Computed values

compound & space group & case & method & E_vac − E_CBM [eV] \\
\hline
In3NPAs & Cm & (010) surface, 6.1 Å film & r2SCAN & 4.29 \\
MgGeN2 & P3m1 & (11-20) surface, 6.4 Å film & PBE+D3 & 3.80 \\